Calculated properties

Within rev-vdW-DF2, the band of the Si-H stretch of SiH bonded to Ge and two Si (one mode per cell) at the reacting site after the step BH3(g) → BH2* + H* (at two bonded surface atoms (bare Ge and bare Ge)) on otherwise H-passivated (110) surface of Si (A_cell = 1.3 nm²) (remark: the product may have lower forms) is found to have a harmonic vibrational frequency of 2077 cm-1.
Within DFT-PBEsol, the band of the Si-N stretch of NH bonded to C and Si (mixed with the rock of SiH2 bonded to N and O; one mode per cell) at the reacting site before the step O-SiH2(NHtBu)* + H2O → O-SiH2(OH)* + tBuNH2 (earlier: SiH2(NHtBu)2 binds at O-H and loses NHtBu as tBuNH2) on amorphous InGaZnO4 with 6.9 OH per nm² (1.2 nm² cell) (remark: such values missed their lab check in r2SCAN+rVV10; one small patch, and a learned potential made the glass) is found to have a harmonic vibrational frequency of 590 cm-1.
Within HSE06 at r²SCAN's lattice, the B(Si)-V(O) associate in HfSiO4 (No. 141) (charge +1, Cs symmetry, local vibrational mode: the 2nd highest of 3) (remark: its lab check passed, but had no case like this; may lie within the host's longitudinal optical band) is found to have a harmonic frequency of 1178 cm-1.
Within rev-vdW-DF2, the band of the Ge-H stretch of GeH bonded to three Ge (2 modes per cell) beside the reacting site before the step BH3(g) → BH2* + H* (at two bonded surface atoms (bare Ge and bare Ge)) on otherwise H-covered Ge(110) (1.4 nm² cell) is found to have an intensity-weighted harmonic frequency ΣI_iω_i/ΣI_i of 1938 cm-1.
Within r²SCAN+rVV10, the band of the C-C stretch of CH bonded to two C and Ru (the lower in wavenumber of 2 such; one mode per cell) at the reacting site after the step RuCp2 → Ru(C5H5)* + C5H5* on adsorbate-free Ta(110) (A_cell = 1.2 nm²) (remark: such values missed their lab check in r2SCAN+rVV10; the product may have lower forms) is found to have a harmonic vibrational frequency of 1131 cm-1 and an ω_harm (D in place of H) of 1074 cm-1.
The band of the bend of CH bonded to two C and Ru (mixed with the C-C stretch of CH bonded to two C and Ru; the highest in wavenumber of 4 such; 2 modes per cell) at the reacting site after the step N-H* + RuCp2 → N-Ru(C5H5)* + CpH on (0001) surface of β-Si3N4 bearing 6.0 NH2 and 6.0 NH per square nanometer (A_cell = 1.5 nm²) was studied in rev-vdW-DF2 (remark: such values missed their lab check in r2SCAN+rVV10; the product may have lower forms), where its intensity-weighted harmonic frequency ΣI_iω_i/ΣI_i equals 1386 cm-1.
Within rev-vdW-DF2, the band of the Mo-Cl stretch of Cl bonded to Mo (mixed with the motion of the slab's own bonds; one mode per cell) at the reacting site after the step O-H* + MoO2Cl2 → O-MoO2Cl* + HCl on TiN(111), with a full layer of O in the places of the next N, and H on one O in three (0.9 nm² cell) (remark: such values missed their lab check in r2SCAN+rVV10; an idealized termination; the product may have lower forms) is found to have a harmonic vibrational frequency of 427 cm-1.
Within DFT (r2SCAN), the C(O)-Sr(Hf) associate in HfZrO4 (No. 7) (polar orthorhombic phase, Hf and Zr in alternate (001) planes, charge 0, at a 3-fold site of O, C1 symmetry, local vibrational mode: the only one) (remark: its lab check passed, but had no case like this; the structure may be metastable in r2SCAN) is found to have a harmonic frequency of 942 cm-1 and a vibrational frequency in the harmonic approximation with the defect's C labelled as ¹³C rather than ¹²C of 913 cm-1.
A gain peak (mostly the antisymmetric deformation of CH3 bonded to Pt) in the infrared difference spectrum (after less before, reacting groups only, field normal to the surface, 20 cm-1 line width) of the step Pt(MeCp)Me3 → C9H15Pt* + H* (Pt(MeCp)Me3 dissociates at a C-H bond of the ring's methyl) on adsorbate-free Ir(111) (A_cell = 1.0 nm²) was studied in r²SCAN+rVV10 (remark: such values missed their lab check in r2SCAN+rVV10; the product may have lower forms), where its harmonic vibrational frequency equals 1441 cm-1.
Within DFT (r2SCAN), N on P's site next to a vacancy of P in zinc-blende InP (F-43m) (charge -1, C1 symmetry, local vibrational mode: the 2nd highest of 3) is found to have a harmonic frequency of 442 cm-1, a harmonic wavenumber for a supercell of 64 lattice sites with single-k-point sampling of 452 cm-1 and a harmonic vibrational frequency with the defect's ¹⁴N replaced by ¹⁵N of 428 cm-1.
Within DFT-PBEsol, the V(S)-H(i) associate in molybdenite (MoS2) (No. 194) (2H polytype, at the measured lattice, charge -1, C3v symmetry, local vibrational mode: the 2nd highest of 2, 2-fold degenerate) is found to have a harmonic frequency of 579 cm-1.
Within r²SCAN+rVV10, the band of the symmetric C-H stretch of CH3 bonded to C (2 modes per cell) at the reacting site after the step Ru(dmbd)(CO)3 → Ru(dmbd)(CO)2* + CO* (dmbd = 2,3-dimethylbutadiene) on adsorbate-free Al(111) (A_cell = 1.1 nm²) (remark: such values missed their lab check in r2SCAN+rVV10; the product may have lower forms) is found to have an intensity-weighted harmonic frequency ΣI_iω_i/ΣI_i of 3009 cm-1, a Morse-estimated fundamental ν01 of 2881 cm-1 and an ω_harm (D in place of H) of 2165 cm-1.